{"formula": "HCO adsorbed on Mo(110) precovered with 1.7 (CH3)3CN per nm²", "case": "1.75 nm² cell", "xc": "rev-vdW-DF2", "shortest bond from adsorbate C to surface Mo [Å]": 2.14, "shortest bond from adsorbate O to surface Mo [Å]": 2.07, "C-H bond length within the adsorbate [Å]": 1.10, "C-O bond length within the adsorbate [Å]": 1.44}